Crystal, Space group, Method, Electron effective mass m* [mₑ]
HfZrPtS6, P3m1, vdW-DF3-opt2, 0.58